Calculated properties

Calculations on an O vacancy with added H near the Al2SiO5/GaN(0001) interface (interface 1 between GaN (Ga face, (0001)) and amorphous Al2SiO5, 0.8 Å into the Al2SiO5) with HSE (remark: one site in one model; not checked against measurements) yield a binding energy (positive if bound) relative to interstitial H 2.8 Å into the amorphous Al2SiO5 (Fermi level at the CBM of GaN) of 0.68 eV.